DFT results

Formula  Symmetry  Functional  Result
Pb2SnS2Se  I4mm  DFT (PBE)  lattice constant a 4.266 Å; lattice constant c 18.52 Å; density 6.662 g/cm³; mean distance to the nearest neighbour 2.820 Å; mean distance from Se to its 5 nearest neighbours 3.027 Å
monoclinic ordered Sn₁.₅Si₁.₅N₄  Pm, monoclinic  DFT (r2SCAN)  lattice constant a 8.207 Å; lattice constant b 3.142 Å; lattice constant c 8.230 Å; density 4.941 g/cm³; mean distance to the nearest neighbour 1.813 Å; β of the conventional cell 119.0 °